DFT results

SrMgPt₂Zn (No. 119) / DFT (LDA) (remark: doubtful: it includes the strain energy of another functional's geometry) / E_f -0.70 eV per atom
ScCr₂W₃ (No. 8) / r2SCAN+rVV10 / E_f 0.26 eV per atom